Simulation summary

1. orthorhombic SrAg₂ (Imma), hafnium substitutional on strontium, substitution level 1/8: DFT (r2SCAN) substitution energy 2.59 eV
2. w-InN, gallium substitutional on indium, substitution level 1/18: SevenNet-l3i5 (machine-learned potential) substitution energy -0.87 eV
3. breithauptite (NiSb) (P63/mmc), Ge substituting for Sb, 1 in 16: optB88-vdW (remark: doubtful: it includes the strain energy of another functional's geometry) substitution energy -0.01 eV
4. trigonal Si₂GeSn (P3m1), aluminum substitutional on silicon (next to 1 Si and 3 Sn), substitution level 1/18: PET-OMat-S (machine-learned potential) substitution energy 0.45 eV
5. cubic C (Fd3̄m), substitutional antimony atom, substitution level 1/54: DFT (r2SCAN) (remark: doubtful: it includes the strain energy of another functional's geometry) substitution energy 16.50 eV
6. trigonal LuScO₃ (P3m1), aluminum substitutional on scandium, substitution level 1/6: MACE-MPA-0 (machine-learned potential) substitution energy 1.76 eV
7. beta-MoSi₂, zirconium substitutional on molybdenum, substitution level 1/9: DFT (r2SCAN) substitution energy 0.32 eV
8. trigonal Ga₃PAsSb (P3m1), silicon substitutional on gallium (next to 1 As and 3 P), substitution level 1/12: revPBE (remark: doubtful: it includes the strain energy of another functional's geometry) substitution energy 1.22 eV
9. tetragonal LaB₅C (P4mm), nitrogen substitutional on carbon, substitution level 1/4: SevenNet-l3i5 (machine-learned potential) substitution energy 0.17 eV
10. monoclinic Mo₄S₃Se₄Te (Pm), arsenic substitutional on selenium (site 4 of 4), substitution level 1/8: PBE+rVV10L (remark: doubtful: it includes the strain energy of another functional's geometry) substitution energy 1.40 eV
11. rhombohedral Hf₂ZrCN (R3m), oxygen substitutional on nitrogen, substitution level 1/7: DFT-PBE substitution energy -1.46 eV
12. pyrochlore In₂Ge₂O₇, magnesium substitutional on indium, substitution level 1/8: MACE-MPA-0 (machine-learned potential) substitution energy -1.59 eV
13. Cd2SSe (R3m), As substituting for S, under +0.5% of biaxial strain in the (0001) plane ({111} on the underlying cubic axes), 1 in 7: DFT-PBE (remark: doubtful: it includes the strain energy of another functional's geometry) substitution energy 2.32 eV
14. trigonal Pb₃BrI₅ (P3m1), tellurium substitutional on iodine (site 1 of 5), substitution level 1/20: rVV10 substitution energy 2.10 eV
15. PbSn3O4, Sb substituting for Pb in a sheet, 1 in 4: DFT-PBEsol substitution energy 1.62 eV
16. monoclinic PdNi₃Si₄ (Pm), copper substitutional on nickel (site 3 of 3), substitution level 1/12: MACE-MPA-0 (machine-learned potential) (remark: doubtful: it relaxed to a cell whose proportions differ from the given one's by over 8%) substitution energy 1.22 eV
17. tetragonal InGaTe₂ (I4/mcm), tin substitutional on gallium, substitution level 1/8: rSCAN (remark: doubtful: it includes the strain energy of another functional's geometry) substitution energy 1.11 eV
18. trigonal Ga₄TeSe₃ (P3m1), arsenic substitutional on selenium (site 1 of 3), +2.4% (0001) epitaxial strain, dopant fraction 1/12: MACE-MPA-0+D3(BJ) (machine-learned potential) substitution energy 1.19 eV
19. GeSb2Te4 (R3m), Pb substituting for Sb (site 2 of 2), 1 in 8: DFT (LDA) (remark: doubtful: it includes the strain energy of another functional's geometry) substitution energy -0.44 eV
20. trigonal MgCdZnO₃ (P3m1), nitrogen substitutional on oxygen (site 5 of 6), substitution level 1/18: SevenNet-0 (machine-learned potential) substitution energy 4.49 eV
21. monoclinic MnSe (C2/m), chlorine substitutional on selenium, +2% (112̄0) epitaxial strain, dopant fraction 1/18: DFT (r2SCAN) (remark: doubtful: it includes the strain energy of another functional's geometry) substitution energy 0.74 eV
22. cubic ScLiSn (F4̄3m), lead substitutional on lithium, substitution level 1/8: revPBE (remark: doubtful: it includes the strain energy of another functional's geometry) substitution energy 1.26 eV
23. orthorhombic Al₄As₃Sb (Pmm2), bismuth substitutional on antimony, substitution level 1/4: PBE+D3(BJ) (remark: doubtful: it includes the strain energy of another functional's geometry) substitution energy 0.59 eV
24. rhombohedral InGaAl₂O₆ (R3), cadmium substitutional on indium, substitution level 1/4: WC (remark: doubtful: it includes the strain energy of another functional's geometry) substitution energy 3.07 eV